Fm-3m Al(111) on R-3m Bi2GeTe4(0001); r2SCAN+rVV10; shortest interatomic distance across the interface: 2.87 Å; interface dipole Δ: -0.234 eV